compound & case & functional & remark & ΔE$_B$(Ta 4f7/2) relative to the substrate line [eV] & initial-state term of ΔE$_B$(Ta 4f7/2) relative to the substrate line [eV] & final-state contribution to the Ta 4f7/2 core-level shift relative to the substrate peak [eV] \\
\hline
bare, distorted (100) surface of cubic TaN & surface Ta atom (bonded to 5 N, and to I of the adsorbate; 0.6 Å below the adsorbate-free surface's top heavy atom; one of 2 alike) beside reacted HI (split into I (on Ta) and H (on Ta)), adsorbed at an areal density of 0.65/nm² & r²SCAN ΔSCF on r²SCAN+rVV10 geometries & its lab check passed, but had no case like this; the thin slab distorts; the surface is metastable, as it has a lower form; the slab is probably too thin, so it may be 0.4 eV off; other products may be lower & -0.21 & -0.31 & 0.10 \\